First-principles data

crystal; symmetry; system; method; remark; result
amorphous SiO2 (OH/Si = 1/6, modeled as Si36O75H6); -; reaction Si-O + H2O → Si-OH + H-O of one molecule with one Si-O bond, one typical bond, r = 1.62 Å, θ(Si–O–Si) = 142°, nearest neighbors of attacked Si: 4 O, of leaving O: 2 Si; transition-state theory on r2SCAN+rVV10; "not checked against measurements; the glass is a bond-switching model; no tunnelling or back reaction"; log10 of the frequency factor in s⁻¹ at 900 °C, zero-point term included 12.4
gaseous Zn(SMe); -; name: (methanethiolato)zinc; binary-encounter-Bethe (BEB) theory on Hartree-Fock orbitals with an ωB97M-V threshold; not checked against measurements; "electron-impact ionization rate constant (Maxwellian EEDF, Te = 2 eV) 7.5e-16 m³/s; electron-impact ionization rate constant (Maxwellian EEDF, Te = 3 eV) 4.4e-15 m³/s; electron-impact ionization rate constant (Maxwellian EEDF, Te = 5 eV) 2.1e-14 m³/s; electron-impact ionization rate constant (Maxwellian EEDF, Te = 10 eV) 8.8e-14 m³/s"
Ta(NtBu)(NEt2)3 adsorbed on TiN(111), with a full layer of O in the places of the next N; -; molecular adsorption, coverage 0.68 nm⁻²; vdW-DF2; "an idealized termination; a bond of the surface opens"; shortest N-Ti bond length between adsorbate and surface 2.14 Å
monoclinic ZrO2(-111), hydroxylated (4.5 bridging OH per nm²); -; reaction O-H* + Hf(MeCp)2Me(OMe) → O-Hf(MeCp)2Me* + MeOH (Hf(MeCp)2Me(OMe) = methoxo(methyl)bis(methylcyclopentadienyl)hafnium), 1.33 nm² surface unit cell; optB88-vdW//r2SCAN+rVV10; "r2SCAN+rVV10 missed its lab check on barriers; a lower path may exist; includes a rearrangement of the surface"; activation barrier from the adsorbed state 0.64 eV
t-phase ZrO2 (space group P42/nmc) with 6.25 cation% C; -; zero external stress, random alloy modelled by one Zr30C2O64 SQS; r2SCAN+rVV10; "this method missed its lab check; the tetragonal cell is distorted, and is tetragonal only on average"; "average low-frequency dielectric constant at constant strain 30.2; lowest principal clamped static permittivity ε^S 23.2; intermediate principal static dielectric constant (strain-clamped) 32.0; largest principal static relative permittivity ε^S 35.4"
hexagonal Zr5GeSb3; #193; -; r²SCAN; -; "lattice parameter a 8.668 Å; cell length c 5.866 Å"
CH3CH(CH2)OH(ads) → CH3C(CH2)OH(ads) + H(ads) on the Co(0001) surface; -; -; optB88-vdW//rev-vdW-DF2; not checked against measurements; reaction energy with each species adsorbed separately -0.34 eV
pseudomorphic Ag overlayer on Au(111); -; -; r2SCAN+rVV10; -; biaxial misfit strain relative to the film's own fcc (111) plane (tensile positive) 0.6 %
corundum (Al2O3); -; Pb on the Al site, charge state +1, free-carrier scattering neglected, defect concentration 1 × 10²⁰ cm⁻³, directionally averaged; r2SCAN + T-matrix and Boltzmann transport; "this method missed its lab check on dopants that give free carriers; the defect's scattering is probably a little low; may not be converged in the phonon mesh"; "suppression of the phonon thermal conductivity at 300 K 35 %; extra thermal resistivity at T = 300 K 14 m K/kW"
polar orthorhombic (Pca21) HfO2 with Cr on 12.5% of the cation sites and compensating vacancies on 3.12% of the O sites; -; zero external stress, random alloy modelled by one Hf28Cr4O62 SQS; LDA; not checked against measurements; "Hill-averaged bulk modulus 225 GPa; shear modulus (Voigt–Reuss–Hill average) 100 GPa"
K in place of Ba at the 180° domain wall on (100) in tetragonal BaTiO3; -; with a and b clamped to SrTiO3, charge -1, defect at (0, 0, 0) of the non-polar parent's cell, one defect per 65 Å² of wall, wall moving held flat; r2SCAN+rVV10; "not checked against measurements; uncorrected for its images' field, which can attract the wall"; "activation energy for the domain wall to step through the defect (easier direction) 0.343 eV; domain-wall step barrier through the defect, harder direction 0.345 eV; overall activation energy for the domain wall to cross the defect, easier direction 0.345 eV; Ea for domain-wall motion past the defect (overall, hard direction) 0.345 eV"
amorphous InGaZnO4 of low density (4.75 g/cm³); -; "8 non-hydroxyl O atoms (those within 4 Å of the defect) at interstitial H (charge +1; as a hydroxyl; nearest metals In at 2.7 Å, In at 2.8 Å, Zn at 2.9 Å, In at 3.2 Å and In at 3.6 Å)"; r²SCAN; "not checked against measurements; a learned potential made the glass; includes a lasting rearrangement of the glass; without the cell's charged background, about 0.2 eV higher per unit of positive charge"; mean O 1s ΔBE (initial state, same atoms, defective minus defect-free) 0.14 eV
free-standing (010) slab of monoclinic (P21/c) Hf0.5Zr0.5O2 with 6 cation layers; -; alternating Hf and Zr planes, 2 NH3 adsorbed per 27 Å² cell on each surface; LDA on r2SCAN+rVV10 geometries; "not checked against measurements; sensitive to the arrangement of H"; magnitude of the vacuum-level offset between the two faces 0.06 eV
interstitial H near the pseudomorphic Al0.25Ga0.75N/GaN(0001) interface; -; 5.2 Å into the Al0.25Ga0.75N from interface 2, the N face, (000-1), of GaN against Al0.25Ga0.75N, bonded to 1 Ga + 1 N at charge +1, bonded to 3 Ga at charge -1; TASK; "one site in one model; one charge is only metastable; the same calculation in HSE06 missed its lab check"; (+1/0) charge transition level above the VBM of GaN 3.29 eV
gas-phase reaction Al(C2H5)Br2 → Al(C2H5)Br + Br; -; -; rev-vdW-DF2//PBE0-D3(BJ); not checked against measurements; enthalpy change for the reaction at 298 K 403.9 kJ mol⁻¹
gas-phase ion-pair formation e⁻ + MoCp2(NH2)2 → MoCp(NH2)2⁺ + Cp⁻ + e⁻; -; -; r2SCAN-D4//ωB97X-D3(BJ); "not checked against measurements; a ground state's spin is unsure"; thermochemical threshold at 0 K 6.33 eV